lithium vanadium osmium germanide LiVOsGe in F-43m, #216 by GGA-PBEsol -> E_form -0.3 eV/atom
ordered Al0.25Ga0.75P in P3m1, #156, [0001], [1-100] shear strain component = +5.4% by r²SCAN (remark: without LO-TO splitting) -> highest phonon wavenumber at q = 0 (without LO–TO splitting) 450 cm-1